When Fe_Al at the (111) intrinsic stacking fault in aluminium antimonide (AlSb) (F-43m) (defect charge of 0) is calculated with DFT-r2SCAN, the Bader charge of Fe (on the site nearest the fault plane) is 0.61 e, the distance from Fe to its nearest atom (on the site nearest the fault plane) is 2.637 Å, the Bader charge of Fe (far from the fault) is 0.60 e, the distance from Fe to its nearest atom (far from the fault) is 2.637 Å and the relaxation volume (far from the fault) is -2.4 Å³.

When vacancy-mediated Fe diffusion in ruthenium monoaluminide (RuAl) (Pm-3m) (substitutional on the Al site, paired with V_Al) is calculated with DFT-r2SCAN, the Bader charge of Fe (at the transition state) is 0.63 e, the magnetic moment of Fe (at the transition state) is 3.28 μB, the relaxation volume (at the transition state) is 1.5 Å³ and the shortest Fe-Ru distance (at the transition state) is 2.33 Å.

We ran r2SCAN+rVV10 on Fe single atom on a free-standing 1H-MoS<sub>2</sub> monolayer with a single O-for-S substitution in the top S layer (adatom arriving from the upper side, at its relaxed position) and found that its Bader charge of Fe is 0.86 e, its Hirshfeld moment of Fe is 2.73 μB, its net spin moment is 2 μB, its shortest Fe-O distance is 2.02 Å, its shortest Fe-S distance is 2.16 Å and its shortest Fe-Mo distance is 2.53 Å.

When one Fe atom on free-standing monolayer 1H-WS2 with two neighbouring S vacancies in the upper face (where it lands from above) is calculated with r2SCAN+rVV10, the Bader charge of Fe is 0.36 e, the Hirshfeld moment of Fe is 2.77 μB, the net spin moment is 2 μB and the shortest Fe-W distance is 2.43 Å.

We ran DFT-PBEsol on decohesion at a (0001) layer of iron atoms substituting for cobalt in cobalt metal (Co) (P6<sub>3</sub>/mmc) (1 Fe per 4 primitive in-plane unit cells (planar density 4.78 × 10¹⁴ cm⁻²), electrically neutral cell, cleaved between layers initially 1.98 Å apart, Fe on the relaxed fracture surface) and found that its Bader charge of Fe is 0.20 e, its shortest Fe-Co distance is 2.458 Å, its height of Fe above the outermost host atom is 0.06 Å and its magnetic moment of Fe is 2.65 μB.

When single Fe atom on freestanding 1H-MoTe<sub>2</sub> monolayer with one Te vacancy in the top Te layer (adatom arriving from the upper side, at its relaxed position) is calculated with r2SCAN+rVV10, the Bader charge of Fe is 0.25 e, the Hirshfeld moment of Fe is 3.29 μB, the net spin moment is 4 μB and the shortest Fe-Mo distance is 2.52 Å.

We ran DFT-r2SCAN on Fe<sub>Cu</sub> in copper dialuminide (CuAl<sub>2</sub>) (I4/mcm) and found that its Bader charge of Fe is -3.30 e, its magnetic moment of Fe is 1.26 μB, its relaxation volume is -1.8 Å³, its shortest Fe-Cu distance is 2.44 Å and its shortest Fe-Al distance is 2.48 Å.

We ran rev-vdW-DF2 on one Fe atom on free-standing monolayer 1H-TaS2 with one S vacancy in the upper face (where it lands from below) and found that its Bader charge of Fe is 0.47 e, its shortest Fe-S distance is 2.17 Å and its shortest Fe-Ta distance is 2.69 Å.

When Fe migration by the vacancy mechanism in TiN (Fm-3m) (on N's site, paired with a vacancy of N) is calculated with DFT-r2SCAN, the Bader charge of Fe (at the transition state) is -1.00 e, the magnetic moment of Fe (at the transition state) is 0.0 μB, the relaxation volume (at the transition state) is 13.8 Å³, the shortest Fe-N distance (at the transition state) is 1.85 Å and the shortest Fe-Ti distance (at the transition state) is 2.17 Å.

When one Fe atom on free-standing monolayer 1T-HfS2 with two S vacancies, one in each face and as close as they can be (where it lands) is calculated with r2SCAN+rVV10, the Bader charge of Fe is -0.28 e, the Hirshfeld moment of Fe is 2.48 μB, the net spin moment is 2 μB, the shortest Fe-S distance is 2.25 Å and the shortest Fe-Hf distance is 2.63 Å.

When vacancy-mediated Fe diffusion in nickel monoaluminide (NiAl) (Pm-3m) (substitutional on the Ni site, paired with V_Ni) is calculated with DFT-r2SCAN, the Bader charge of Fe (in the lowest state) is -2.11 e, the magnetic moment of Fe (in the lowest state) is 1.45 μB, the relaxation volume (in the lowest state) is -2.2 Å³, the shortest Fe-Al distance (in the lowest state) is 2.47 Å and the shortest Fe-Ni distance (in the lowest state) is 2.87 Å.

When Fe substituting for Al at the (110) antiphase boundary in rhodium aluminide (RhAl) (Pm-3m) (1/2[1-11] shift, after a sideways translation away from the ideal geometry) is calculated with DFT-r2SCAN, the Bader charge of Fe (on the site nearest the fault plane) is 0.64 e, the distance from Fe to its nearest atom (on the site nearest the fault plane) is 2.541 Å, the Bader charge of Fe (far from the fault) is 0.70 e, the distance from Fe to its nearest atom (far from the fault) is 2.591 Å and the relaxation volume (far from the fault) is 0.2 Å³.

We ran r2SCAN+rVV10 on one Fe atom on a substrate-free 1T-TiS<sub>2</sub> single layer with an isolated S vacancy in the upper atomic plane of S (initial adsorption site, atom arriving from below) and found that its Bader charge of Fe is 0.49 e, its Hirshfeld moment of Fe is 2.42 μB, its net spin moment is 0.01 μB, its shortest Fe-S distance is 2.14 Å and its shortest Fe-Ti distance is 2.64 Å.

We ran r2SCAN+rVV10 on single Fe atom on Se-deficient freestanding monolayer GaSe, one Se atom removed from the top surface (initial adsorption site, atom arriving from below) and found that its Bader charge of Fe is 0.40 e, its Hirshfeld moment of Fe is 2.25 μB, its net spin moment is 2 μB, its shortest Fe-Se distance is 2.37 Å and its shortest Fe-Ga distance is 2.42 Å.

When one Fe atom on free-standing monolayer 1T-PtSe2 with one Pt vacancy (where it lands from below) is calculated with r2SCAN+rVV10 (remark: the atom pulls one of the sheet's from its place), the Bader charge of Fe is 0.75 e, the Hirshfeld moment of Fe is 3.09 μB, the net spin moment is 2 μB, the shortest Fe-Se distance is 2.41 Å and the shortest Fe-Pt distance is 2.42 Å.

We ran DFT-r2SCAN on Al-site Fe at an IDB* on the (10-10) plane in aluminium nitride (AlN) (P6<sub>3</sub>mc) (defect charge of 0) and found that its Bader charge of Fe (on the site nearest the fault plane) is 1.52 e, its distance from Fe to its nearest atom (on the site nearest the fault plane) is 1.94 Å, its Bader charge of Fe (far from the fault) is 1.53 e, its distance from Fe to its nearest atom (far from the fault) is 1.956 Å and its relaxation volume (far from the fault) is 2.6 Å³.